formula & space group & system & method & remark & result \\
\hline
diamond cubic Si & Fd-3m & Ge on Si's site next to interstitial C, net spin 1 μB at charge +1 and 0 μB at charge 0 & DD-r²SCAN & - & transition level above valence band (+1/0) 0.33 eV; transition level below conduction band (+1/0) 0.82 eV \\
4H-SiC & P6$_{3}$mc & N at an interstitial site complexed with S on the C site, hexagonal C site, spin moment 1 μB in charge state 0 and 0 μB in charge state -1, metastable in charge state 0 & DD-r²SCAN & one charge is never the lowest (negative U) & transition level above valence band (0/-1) 1.64 eV; transition level below conduction band (0/-1) 1.86 eV \\
cubic Y$_{2}$O$_{3}$ & - & Zr on the Y site complexed with Ge on the Y site, charge-state-specific ground-state geometry & HSE06 & its two charges lie on unlike sites or axes; not checked against measurements & transition level above valence band (0/-1) 4.84 eV; pressure coefficient of the transition level's height above the valence band (0/-1) 28 meV/GPa; pressure coefficient of the transition level's depth below the conduction band (0/-1) 1 meV/GPa \\
tetragonal SrTiO3 & I4/mcm & vacancy of Ti, net spin 1 μB at charge -1 and 0 μB at charge -2, in a metastable form at charge -1 & DD-r²SCAN & one charge is never the lowest (negative U); depends on the cell's size; the host itself traps this carrier about as well; may include a distortion of the host itself & transition level above valence band (-1/-2) 0.72 eV; transition level below conduction band (-1/-2) 3.03 eV \\
gallium nitride (GaN) & - & Ga monovacancy complexed with Cd on the Ga site, μ$_{tot}$(q = -2) = 2 μB, μ$_{tot}$(q = -3) = 1 μB & DD-r²SCAN & the pair isn't bound at some charges & transition level above valence band (-2/-3) 2.41 eV; transition level below conduction band (-2/-3) 1.28 eV \\
gallium aluminum phosphide (GaAl$_{3}$P$_{4}$) & P$\bar{4}$3m & Ge on the Al site, ordered alloy & r²SCAN with HSE06 band edges + a hydrogenic model with r²SCAN's band mass & this method missed its lab check & transition level above valence band (+1/0) 2.16 eV; transition level below conduction band (+1/0) 0.15 eV \\
single Cr adatom on a freestanding 1T-PtSe$_{2}$ monolayer & - & - & HSE06 & the same atoms are lower as another defect; such values missed their lab check & transition level above valence band (+1/0) 1.03 eV; transition level below conduction band (+1/0) 0.94 eV; transition level relative to the vacuum level (+1/0) -5.10 eV; transition level above valence band (0/-1) 1.80 eV; transition level below conduction band (0/-1) 0.18 eV; transition level relative to the vacuum level (0/-1) -4.33 eV \\
BN & F-43m & B on N's site, net spin 0 μB at charge +4 and 1 μB at charge +3 & HSE06 & one charge is never the lowest (negative U); an unsure charge correction & transition level above valence band (+4/+3) 0.71 eV; transition level below conduction band (+4/+3) 5.08 eV \\
Ag atom inserted into amorphous Si$_{3}$N$_{4}$ & - & averaged over cells with only the lowest-energy site of each counted & DD-PBE0 on r²SCAN geometries & not checked against measurements; a learned potential made the glass; the guest binds to a flaw of the glass in some cells; charge or spin leaves the guest in some cells & transition level above valence band (+2/+1) 0.37 eV \\
monoclinic HfO2 & P21/c & W on Hf's site next to a vacancy of Hf, net spin 1 μB at charge +1 and 0 μB at charge 0, in a metastable form at charge 0 & HISS & one charge is never the lowest (negative U); this method missed its lab check & transition level above valence band (+1/0) 2.34 eV; transition level below conduction band (+1/0) 4.24 eV \\
indium aluminum phosphide (InAl$_{3}$P$_{4}$) & P$\bar{4}$3m & Mo on the Al site, ordered alloy & r²SCAN with HSE06 band edges & less sure for a partly filled d or f shell; a charge may not be stable; the host's gap may be too narrow & transition level above valence band (+2/+1) 0.10 eV; transition level below conduction band (+2/+1) 2.30 eV \\
HfZrO4 & Pc & C on O's site next to Sr on Hf's site, an ordered alloy, in its lowest form at each charge & r²SCAN & its two charges lie on unlike sites or axes; not checked against measurements & transition level above valence band (-1/-2) 2.71 eV; pressure coefficient of the transition level's height above the valence band (-1/-2) 9 meV/GPa; pressure coefficient of the transition level's depth below the conduction band (-1/-2) 4 meV/GPa \\